Relaxed structures from a DFT study of interstitial H near the interface of Al2O3 on Si(001)

They can include metastable forms and reference structures, such as a clean host or a free molecule. Learned potentials proposed many of the starting structures, and made any amorphous part.

A periodic cell (Al54H5O93Si104, net moment 1 μB), relaxed in r2SCAN:
256
Lattice="10.8885 0 0 0 10.8885 0 0.0498 0.3116 31.9149" pbc="T T T"
O 4.058 7.084 0.08
Si 8.374 2.569 0.538
Si 0.258 5.29 0.508
Si 5.127 5.912 0.516
Si 6.019 10.421 0.481
Si 7.753 8.753 0.607
Si 10.706 0.422 0.667
Si 2.584 3.187 0.656
Si 3.063 8.247 0.681
Si 6.884 1.321 1.829
Si 1.409 6.952 1.78
Si 6.833 6.958 1.809
Si 1.455 1.54 1.919
Si 9.592 4.146 1.852
Si 9.513 9.674 1.857
Si 4.126 4.326 1.956
Si 4.331 9.661 1.978
Si 5.536 2.825 3.128
Si 8.233 5.573 3.133
Si 0.059 8.298 3.146
Si 2.864 0.144 3.201
Si 8.234 0.116 3.322
Si 0.036 2.836 3.294
Si 2.733 5.645 3.282
Si 5.568 8.247 3.342
Si 6.887 4.196 4.515
Si 9.589 6.935 4.532
Si 1.447 9.655 4.52
Si 4.183 1.517 4.569
Si 1.414 4.226 4.61
Si 4.138 6.935 4.644
Si 9.6 1.476 4.653
Si 6.914 9.615 4.67
Si 0.105 0.102 5.936
Si 5.527 0.13 5.944
Si 2.801 2.854 5.934
Si 8.227 2.865 5.946
Si 5.524 5.537 5.92
Si 0.055 5.589 5.936
Si 2.783 8.315 5.947
Si 8.278 8.26 5.98
Si 1.452 1.474 7.299
Si 6.888 1.481 7.312
Si 4.169 4.198 7.293
Si 9.601 4.217 7.302
Si 1.437 6.935 7.302
Si 6.886 6.896 7.302
Si 9.644 9.637 7.309
Si 4.161 9.656 7.301
Si 2.813 5.56 8.649
Si 2.812 0.116 8.66
Si 8.275 0.113 8.656
Si 0.075 2.837 8.652
Si 5.515 2.839 8.651
Si 8.252 5.559 8.672
Si 0.098 8.291 8.671
Si 5.523 8.275 8.652
Si 4.16 1.482 10.009
Si 9.621 1.472 10.047
Si 1.445 4.197 10.007
Si 6.898 4.174 10.002
Si 4.181 6.899 10.03
Si 9.616 6.942 10.013
Si 1.466 9.636 10.026
Si 6.907 9.632 10.006
Si 5.563 0.147 11.332
Si 0.087 5.577 11.349
Si 2.785 2.814 11.372
Si 8.224 2.827 11.394
Si 5.579 5.532 11.372
Si 2.807 8.256 11.378
Si 8.259 8.275 11.393
Si 0.12 10.993 11.393
Si 4.22 9.652 12.632
Si 4.213 4.133 12.68
Si 9.584 4.245 12.688
Si 9.625 9.646 12.743
Si 1.446 1.473 12.792
Si 6.872 1.468 12.791
Si 1.435 6.897 12.753
Si 6.952 6.865 12.767
Si 2.88 5.49 13.992
Si 5.582 8.322 13.975
Si 8.288 0.141 14.122
Si 10.873 2.892 14.051
Si 0.033 8.244 14.12
Si 2.895 10.94 14.054
Si 5.49 2.817 14.175
Si 8.305 5.514 14.209
Si 4.205 6.958 15.244
Si 1.496 4.142 15.335
Si 7.044 9.508 15.349
Si 1.457 9.637 15.352
Si 9.509 1.61 15.525
Si 4.133 1.42 15.565
Si 6.855 4.158 15.556
Si 9.648 6.901 15.638
Si 0.481 0.566 16.411
Si 2.179 2.249 16.585
Si 5.741 5.911 16.645
Si 2.702 8.11 16.598
Si 0.56 5.766 16.705
Si 8.044 8.098 16.968
Si 7.915 2.639 17.08
O 1.62 6.965 17.128
H 5.682 9.954 17.239
O 6.882 6.953 17.264
Si 5.386 0.506 17.366
O 6.902 1.291 17.573
H 0.153 0.283 17.837
H 4.963 5.384 17.782
O 3.565 8.699 17.811
O 0.414 5.034 18.159
O 2.163 2.354 18.252
O 8.544 8.815 18.319
O 8.264 3.285 18.499
O 5.006 0.713 18.967
Al 1.57 0.882 19.311
Al 0.978 3.66 19.26
O 1.506 10.053 19.291
Al 6.979 0.924 19.495
Al 3.692 8.292 19.477
O 5.387 7.62 19.65
O 8.743 0.632 19.664
O 0.288 2.074 19.695
O 2.414 4.686 19.656
Al 1.108 6.088 19.728
O 5.342 4.735 19.851
O 7.897 5.601 19.877
Al 8.63 9.637 19.898
O 2.212 7.497 20.022
Al 6.232 6.159 20.081
O 10.657 7.268 20.058
Al 7.673 3.78 20.188
O 6.865 10.142 20.212
O 6.605 2.346 20.4
Al 0.835 8.816 20.358
O 0.108 4.772 20.507
Al 4.305 0.288 20.561
O 2.74 1.079 20.64
Al 3.846 4.453 20.608
Al 9.808 1.599 20.677
Al 9.141 6.59 20.715
O 4.239 9.453 20.707
O 10.154 9.673 20.802
Al 5.977 8.771 20.951
O 8.089 8.11 21.063
O 9.088 3.141 21.23
O 4.082 3.049 21.664
O 6.128 6.619 21.826
O 5.247 0.756 21.977
O 3.415 5.552 22.03
O 10.583 0.949 22.103
Al 2.64 2.063 22.09
Al 5.829 2.54 22.112
O 6.924 4.081 22.096
O 1.357 9.256 22.131
O 1.429 3.342 22.245
Al 10.505 4.397 22.16
O 9.089 5.684 22.27
Al 10.604 10.046 22.525
O 6.197 9.175 22.721
Al 4.672 6.497 22.782
Al 8.182 8.45 22.861
O 7.372 1.698 22.976
Al 8.325 3.153 23.017
Al 2.165 4.752 23
Al 6.667 10.968 22.954
Al 7.229 5.594 23.118
O 0.71 5.691 23.052
O 9.975 8.339 23.19
O 3.973 7.982 23.291
O 8.332 10.221 23.255
O 2.06 1.087 23.413
Al 2.42 8.797 23.414
O 10.069 3.171 23.534
Al 0.281 1.724 23.684
O 5.279 2.755 23.989
O 5.469 5.591 24.031
Al 10.879 7.033 23.967
O 7.64 7.18 23.967
O 7.937 4.373 24.345
Al 4.971 9.218 24.274
O 10.686 10.844 24.292
O 2.949 4.1 24.416
O 5.763 10.846 24.55
O 1.452 7.893 24.598
O 3.221 9.882 24.614
Al 4.714 4.222 24.72
Al 9.072 10.484 24.859
Al 2.176 0.482 25.126
Al 5.082 1.447 25.11
O 10.24 6.183 25.374
O 0.99 2.034 25.452
Al 8.858 5.09 25.615
O 3.453 1.616 25.739
Al 7.368 7.694 25.651
O 5.682 8.315 25.655
O 8.521 9.055 25.731
Al 2.28 3.187 25.893
O 8.539 0.625 26.204
Al 1.95 8.42 26.248
O 1.456 10.209 26.432
O 4.448 4.354 26.496
O 1.831 4.949 26.524
O 7.704 6.125 26.461
O 5.871 2.045 26.583
O 9.858 4.25 26.834
O 3.439 7.456 26.774
Al 0.264 5.743 26.929
Al 3.361 5.718 27.085
Al 7.343 1.389 27.197
O 0.762 7.518 27.215
Al 5.166 8.129 27.428
Al 8.207 9.763 27.393
Al 4.696 2.873 27.682
O 7.219 8.306 27.715
Al 0.4 10.881 27.718
O 2.703 2.928 27.773
Al 9.667 2.991 28.006
O 9.931 9.736 27.963
O 7.956 2.665 28.19
Al 7.593 6.604 28.188
O 7.033 10.904 28.231
O 10.595 1.522 28.347
O 5.624 6.55 28.26
O 4.652 9.443 28.384
Al 10.614 8.144 28.513
O 9.41 6.902 28.559
O 0.509 5.23 28.695
O 4.406 1.363 28.777
O 3.292 5.298 28.872
O 1.785 10.942 28.914
Al 2.678 1.55 28.958
O 5.579 3.783 28.955
Al 1.89 4.204 28.959
Al 5.431 10.766 29.123
O 7.941 5.23 29.3
Al 4.986 5.406 29.418
Al 7.26 3.646 29.538
Al 9.795 5.413 29.628
O 9.902 3.521 29.695
O 1.625 2.677 29.93
O 0.559 8.573 29.906
Al 10.826 2.061 30.184
Al 1.41 9.937 30.361
O 5.701 10.928 30.836
O 0.395 0.411 31.019
O 5.549 5.542 31.022
H 8.218 8.694 31.134
O 7.531 3.154 31.153
O 10.293 6.02 31.17
H 3.461 2.889 31.491
O 2.651 9.612 31.465
O 9.785 1.964 31.869
O 1.531 4.566 31.906

A periodic cell (Al54H5O93Si104, charge +1), relaxed in r2SCAN:
256
Lattice="10.8885 0 0 0 10.8885 0 0.0498 0.3116 31.9149" pbc="T T T"
O 1.467 4.25 0.006
O 4.041 7.085 0.096
Si 8.367 2.569 0.543
Si 0.245 5.29 0.513
Si 5.112 5.914 0.524
Si 6.006 10.423 0.485
Si 7.739 8.755 0.621
Si 10.694 0.424 0.676
Si 2.571 3.186 0.673
Si 3.048 8.249 0.695
Si 6.867 1.327 1.834
Si 1.389 6.956 1.79
Si 6.813 6.965 1.823
Si 1.438 1.543 1.934
Si 9.575 4.153 1.859
Si 9.494 9.681 1.872
Si 4.109 4.333 1.97
Si 4.315 9.669 1.986
Si 5.518 2.83 3.137
Si 8.214 5.579 3.143
Si 2.846 0.149 3.213
Si 0.039 8.303 3.157
Si 8.21 0.124 3.334
Si 0.015 2.844 3.304
Si 2.712 5.652 3.294
Si 5.548 8.257 3.354
Si 6.864 4.206 4.524
Si 9.565 6.944 4.543
Si 1.424 9.664 4.53
Si 4.161 1.527 4.581
Si 1.39 4.237 4.623
Si 9.574 1.488 4.663
Si 4.114 6.947 4.655
Si 6.886 9.629 4.688
Si 0.079 0.114 5.944
Si 2.777 2.864 5.946
Si 5.5 5.548 5.928
Si 5.496 0.144 5.967
Si 8.202 2.878 5.958
Si 0.029 5.6 5.952
Si 2.756 8.327 5.959
Si 8.253 8.27 5.992
Si 1.421 1.487 7.31
Si 6.86 1.502 7.329
Si 4.142 4.213 7.302
Si 9.57 4.231 7.318
Si 6.856 6.908 7.313
Si 1.409 6.951 7.316
Si 4.121 9.671 7.322
Si 9.617 9.652 7.318
Si 2.765 0.129 8.685
Si 8.247 0.129 8.665
Si 0.045 2.85 8.664
Si 5.485 2.863 8.668
Si 2.786 5.575 8.657
Si 8.219 5.575 8.688
Si 0.067 8.308 8.685
Si 5.493 8.29 8.66
Si 4.127 1.498 10.014
Si 1.415 4.215 10.012
Si 6.863 4.203 10.029
Si 4.146 6.922 10.039
Si 9.585 6.96 10.025
Si 6.877 9.65 10.011
Si 9.585 1.489 10.06
Si 1.409 9.656 10.064
Si 5.53 0.161 11.333
Si 0.052 0.127 11.443
Si 2.754 2.832 11.373
Si 8.192 2.843 11.409
Si 0.059 5.596 11.355
Si 5.543 5.573 11.398
Si 2.768 8.271 11.393
Si 8.226 8.299 11.404
Si 4.187 9.672 12.637
Si 4.173 4.162 12.678
Si 9.559 4.26 12.689
Si 1.416 1.5 12.8
Si 6.829 1.479 12.797
Si 1.399 6.914 12.767
Si 6.939 6.9 12.796
Si 9.551 9.652 12.809
Si 2.84 5.502 14
Si 5.519 8.337 14.006
Si 10.851 2.918 14.055
Si 10.897 8.262 14.149
Si 2.854 10.95 14.05
Si 8.202 0.18 14.207
Si 5.473 2.86 14.155
Si 8.292 5.53 14.212
Si 4.171 6.947 15.265
Si 1.459 4.168 15.352
Si 1.438 9.656 15.376
Si 4.061 1.5 15.52
Si 9.507 1.641 15.539
Si 6.843 4.176 15.547
Si 6.979 9.477 15.459
Si 9.642 6.893 15.65
Si 0.454 0.575 16.439
Si 2.13 2.276 16.601
Si 2.697 8.134 16.616
H 5.94 10.14 16.645
Si 0.556 5.788 16.735
Si 5.708 5.889 16.656
Si 8.049 8.025 17.019
Si 7.953 2.707 17.067
O 1.606 7 17.147
Si 5.407 0.669 17.268
O 6.873 6.898 17.29
O 6.917 1.352 17.543
H 4.914 5.351 17.776
O 3.618 8.725 17.791
H 0.117 0.283 17.858
O 0.427 5.036 18.173
O 2.191 2.356 18.259
O 8.549 8.775 18.342
O 8.298 3.318 18.493
O 5.05 0.522 18.849
Al 1.599 0.88 19.319
Al 0.985 3.664 19.288
O 1.524 10.054 19.275
Al 7.025 0.885 19.49
Al 3.737 8.275 19.459
O 8.776 0.608 19.636
O 5.431 7.614 19.609
O 0.313 2.066 19.696
O 2.428 4.685 19.66
Al 1.135 6.088 19.744
O 5.356 4.729 19.832
O 7.918 5.596 19.877
Al 8.656 9.604 19.922
O 2.245 7.497 19.994
Al 6.253 6.148 20.066
O 10.685 7.265 20.067
Al 7.681 3.771 20.191
O 6.893 10.12 20.224
O 6.594 2.322 20.342
Al 0.867 8.815 20.358
Al 4.345 0.237 20.536
O 0.115 4.773 20.515
O 2.805 1.072 20.61
Al 3.865 4.452 20.609
Al 9.83 1.577 20.674
Al 9.171 6.569 20.724
O 4.272 9.411 20.712
O 10.183 9.666 20.8
Al 6.017 8.719 20.969
O 8.118 8.096 21.073
O 9.094 3.113 21.209
O 4.11 3.045 21.654
O 6.13 6.639 21.803
O 5.274 0.736 21.943
O 3.432 5.551 22.022
O 10.61 0.933 22.094
Al 2.676 2.049 22.08
Al 5.846 2.522 22.098
O 6.939 4.068 22.064
O 1.385 9.246 22.125
O 1.465 3.335 22.217
Al 10.532 4.391 22.173
O 9.104 5.659 22.271
Al 10.626 10.031 22.53
O 6.228 9.161 22.727
Al 4.687 6.492 22.782
O 7.389 1.685 22.934
Al 8.208 8.439 22.877
Al 6.691 10.952 22.946
Al 8.348 3.136 23.001
Al 2.19 4.739 22.996
Al 7.248 5.577 23.115
O 0.733 5.678 23.054
O 10.001 8.321 23.186
O 8.364 10.216 23.247
O 3.993 7.975 23.294
O 2.084 1.075 23.397
Al 2.442 8.792 23.419
O 10.094 3.153 23.514
Al 0.307 1.706 23.679
O 5.303 2.738 23.975
O 5.495 5.565 24.005
Al 10.904 7.022 23.977
O 7.656 7.16 23.964
O 7.957 4.35 24.329
Al 4.991 9.212 24.278
O 10.709 10.831 24.287
O 2.974 4.087 24.406
O 5.785 10.842 24.536
O 1.472 7.888 24.601
O 3.245 9.882 24.607
Al 4.737 4.204 24.715
Al 9.093 10.478 24.86
Al 2.199 0.475 25.123
Al 5.102 1.437 25.109
O 1.013 2.025 25.435
O 10.251 6.168 25.371
Al 8.87 5.072 25.61
O 3.473 1.611 25.731
Al 7.381 7.679 25.655
O 5.696 8.301 25.65
O 8.532 9.046 25.717
Al 2.298 3.18 25.891
O 8.552 0.621 26.195
Al 1.963 8.409 26.258
O 1.476 10.203 26.432
O 4.462 4.343 26.488
O 1.843 4.94 26.512
O 7.71 6.102 26.453
O 5.887 2.038 26.579
O 9.869 4.232 26.827
O 3.453 7.444 26.771
Al 0.275 5.729 26.93
Al 3.372 5.706 27.082
Al 7.357 1.378 27.197
O 0.774 7.505 27.215
Al 5.177 8.115 27.426
Al 8.218 9.749 27.386
Al 4.709 2.863 27.682
O 7.235 8.288 27.697
Al 0.414 10.869 27.721
O 2.713 2.917 27.77
Al 9.677 2.979 28.006
O 9.942 9.723 27.951
O 7.966 2.652 28.192
Al 7.603 6.585 28.182
O 7.046 10.889 28.225
O 10.608 1.512 28.346
O 5.637 6.539 28.26
O 4.667 9.432 28.38
O 9.421 6.884 28.547
Al 10.621 8.132 28.51
O 0.519 5.214 28.692
O 4.417 1.352 28.77
O 3.302 5.287 28.867
O 1.791 10.933 28.923
Al 2.689 1.539 28.958
O 5.588 3.775 28.956
Al 1.902 4.191 28.959
Al 5.442 10.756 29.121
O 7.949 5.218 29.301
Al 4.994 5.399 29.421
Al 7.268 3.634 29.537
Al 9.803 5.401 29.626
O 9.909 3.511 29.696
O 1.637 2.668 29.932
O 0.556 8.57 29.907
Al 10.835 2.055 30.186
Al 1.403 9.934 30.369
O 5.699 10.922 30.837
O 0.388 0.409 31.029
O 5.538 5.545 31.032
O 7.528 3.151 31.156
O 10.291 6.016 31.168
H 8.208 8.691 31.151
H 3.451 2.884 31.515
O 2.639 9.614 31.481
O 9.78 1.967 31.88

A periodic cell (Al54H5O93Si104, charge +1), relaxed in r2SCAN:
256
Lattice="10.8885 0 0 0 10.8885 0 0.0498 0.3116 31.9149" pbc="T T T"
O 1.452 4.254 0.002
O 4.039 7.09 0.108
Si 0.23 5.291 0.512
Si 5.108 5.92 0.55
Si 6.003 10.419 0.513
Si 8.356 2.569 0.569
Si 7.737 8.757 0.636
Si 10.677 0.417 0.701
Si 2.561 3.195 0.668
Si 3.047 8.244 0.73
Si 1.379 6.952 1.799
Si 6.812 6.969 1.838
Si 6.86 1.326 1.855
Si 1.437 1.544 1.931
Si 9.569 4.157 1.869
Si 9.483 9.681 1.896
Si 4.097 4.334 1.976
Si 4.316 9.668 2.011
Si 5.511 2.838 3.143
Si 2.842 0.156 3.218
Si 8.212 5.585 3.152
Si 0.038 8.306 3.167
Si 0.016 2.846 3.305
Si 2.704 5.653 3.302
Si 8.205 0.128 3.354
Si 5.552 8.259 3.372
Si 6.86 4.213 4.527
Si 9.564 6.949 4.548
Si 1.423 9.672 4.533
Si 4.156 1.536 4.581
Si 1.385 4.239 4.628
Si 9.575 1.495 4.669
Si 4.11 6.95 4.66
Si 6.885 9.633 4.702
Si 0.081 0.121 5.948
Si 2.777 2.872 5.946
Si 5.5 5.556 5.932
Si 5.492 0.158 5.963
Si 8.201 2.888 5.957
Si 0.028 5.607 5.951
Si 2.756 8.337 5.959
Si 8.257 8.276 5.996
Si 1.425 1.497 7.308
Si 6.856 1.512 7.321
Si 4.142 4.219 7.3
Si 9.569 4.243 7.314
Si 6.858 6.919 7.313
Si 1.407 6.961 7.311
Si 4.123 9.688 7.314
Si 9.619 9.659 7.318
Si 2.787 5.588 8.645
Si 5.499 8.315 8.647
Si 2.772 0.142 8.682
Si 8.244 0.14 8.651
Si 0.047 2.862 8.652
Si 5.489 2.873 8.665
Si 8.225 5.588 8.685
Si 0.07 8.316 8.684
Si 4.133 1.511 10.014
Si 9.584 1.498 10.033
Si 1.413 4.231 9.998
Si 6.867 4.216 10.018
Si 4.15 6.947 10.008
Si 9.588 6.972 10.028
Si 6.884 9.665 10.007
Si 1.415 9.67 10.051
Si 5.542 0.178 11.333
Si 0.043 0.136 11.412
Si 2.751 2.853 11.355
Si 8.206 2.853 11.386
Si 0.065 5.607 11.355
Si 5.554 5.616 11.358
Si 2.777 8.283 11.372
Si 8.233 8.317 11.403
Si 4.17 4.225 12.618
Si 4.194 9.674 12.618
Si 9.562 4.264 12.683
Si 1.388 1.516 12.758
Si 6.865 1.498 12.785
Si 1.409 6.936 12.758
Si 6.925 6.929 12.785
Si 9.563 9.677 12.801
Si 2.847 5.527 13.992
Si 5.543 8.369 14.008
Si 2.838 10.984 13.973
Si 5.471 2.924 14.054
Si 10.856 2.931 14.061
Si 10.909 8.275 14.143
Si 8.204 0.154 14.205
Si 8.299 5.554 14.186
Si 1.483 4.179 15.35
Si 4.179 6.976 15.256
Si 4.108 1.526 15.352
Si 1.461 9.683 15.351
Si 9.518 1.637 15.545
Si 6.806 4.236 15.506
Si 6.848 9.6 15.543
Si 9.647 6.894 15.642
Si 0.511 0.608 16.445
Si 2.22 2.28 16.551
Si 2.693 8.138 16.603
Si 5.594 0.347 16.686
Si 5.718 5.953 16.673
Si 0.578 5.783 16.766
Si 7.828 2.67 16.966
Si 8.056 8.086 16.95
O 1.609 7.02 17.178
O 6.868 6.972 17.33
O 6.871 1.251 17.355
H 4.947 5.409 17.809
O 3.594 8.726 17.818
H 0.281 0.309 17.891
H 4.211 10.176 18.005
O 4.742 11.018 18.114
O 2.249 2.384 18.218
O 0.529 5.024 18.229
O 8.733 8.741 18.257
O 7.896 3.014 18.568
Al 7.314 1.077 19.193
Al 1.794 0.883 19.347
Al 1.179 3.621 19.294
O 1.708 10.037 19.41
O 8.99 0.624 19.494
Al 3.641 8.489 19.548
O 2.588 4.695 19.683
O 5.31 7.645 19.747
O 0.493 2.045 19.802
O 7.911 5.606 19.796
Al 1.212 6.064 19.772
Al 8.756 9.662 19.771
O 6.979 10.24 19.797
O 5.562 4.644 19.885
Al 6.273 6.233 20.069
O 10.72 7.209 20.082
O 2.267 7.52 20.078
O 6.102 1.876 20.176
Al 7.376 3.818 20.169
Al 0.882 8.796 20.404
Al 4.764 0.635 20.47
O 3.089 1.253 20.494
O 4.448 9.776 20.476
Al 9.909 1.598 20.642
O 0.306 4.667 20.587
Al 9.109 6.664 20.609
Al 4.003 4.47 20.669
Al 6.085 8.997 20.697
O 10.218 9.676 20.798
O 8.1 8.166 20.913
O 8.827 2.959 21.015
O 4.207 3.152 21.815
O 6.203 6.495 21.836
O 6.884 3.964 22.047
O 3.482 5.605 22.049
O 10.547 0.944 22.158
Al 2.969 1.884 22.151
Al 10.495 4.652 22.17
O 9.059 5.725 22.153
O 1.394 9.196 22.153
O 5.082 0.811 22.256
Al 5.791 2.514 22.41
O 1.663 3.143 22.4
O 6.391 9.26 22.433
Al 10.659 10.023 22.574
Al 4.75 6.561 22.806
Al 8.141 8.503 22.785
Al 8.365 3.093 22.856
O 7.349 1.662 22.988
Al 2.26 4.699 23.001
Al 7.241 5.58 23.095
O 0.79 5.688 23.056
O 9.958 8.283 23.116
Al 6.656 10.922 23.087
O 10.112 3.281 23.241
O 2.134 0.88 23.32
O 4.071 8.092 23.306
Al 0.53 2 23.381
O 8.355 10.216 23.422
Al 2.418 8.758 23.465
O 7.623 7.212 23.918
Al 10.887 7.036 23.976
O 5.505 5.588 24.053
O 5.309 2.742 24.181
O 8.008 4.349 24.239
O 10.87 10.605 24.348
O 3.01 4.158 24.477
O 1.459 7.822 24.614
Al 4.798 9.199 24.581
O 5.667 10.758 24.629
Al 4.751 4.258 24.829
O 3.079 9.729 24.862
Al 9.217 10.4 24.963
Al 1.874 0.419 25.082
Al 4.944 1.37 25.208
O 0.933 2.138 25.203
O 10.232 6.139 25.345
Al 8.854 5.042 25.593
Al 7.393 7.659 25.624
O 3.285 1.528 25.699
O 5.698 8.25 25.741
O 8.559 8.989 25.835
Al 2.256 3.158 25.87
O 8.575 0.597 26.225
Al 1.959 8.451 26.26
O 7.69 6.084 26.43
O 1.334 10.216 26.53
O 4.469 4.336 26.583
O 1.819 4.913 26.553
O 5.781 1.924 26.662
O 9.839 4.197 26.811
O 3.437 7.432 26.808
Al 0.251 5.727 26.936
Al 3.343 5.697 27.137
Al 7.326 1.324 27.194
O 0.758 7.502 27.208
Al 5.188 8.069 27.528
Al 8.185 9.678 27.491
Al 4.674 2.84 27.767
O 2.67 2.872 27.773
O 7.187 8.245 27.816
Al 0.343 10.811 27.861
Al 9.634 2.949 28.002
O 9.881 9.677 28.096
O 7.918 2.629 28.171
Al 7.583 6.537 28.185
O 5.605 6.47 28.285
O 7.017 10.857 28.254
O 10.573 1.494 28.37
O 4.637 9.417 28.413
O 9.416 6.83 28.519
Al 10.622 8.077 28.546
O 0.484 5.185 28.696
O 4.363 1.331 28.839
O 3.272 5.246 28.915
Al 2.637 1.508 28.989
O 5.566 3.733 29.026
Al 1.864 4.16 28.964
O 1.757 10.899 28.994
Al 5.409 10.743 29.161
O 7.928 5.185 29.301
Al 4.967 5.356 29.472
Al 7.26 3.597 29.556
Al 9.777 5.368 29.631
O 9.857 3.485 29.693
O 1.589 2.65 29.947
O 0.587 8.508 29.93
Al 10.789 2.041 30.216
Al 1.378 9.895 30.43
O 5.696 10.914 30.864
O 0.336 0.374 31.049
O 5.541 5.543 31.063
O 7.519 3.132 31.176
O 10.267 6 31.164
H 8.208 8.702 31.163
H 3.438 2.908 31.497
O 2.625 9.622 31.533
O 9.773 1.971 31.9
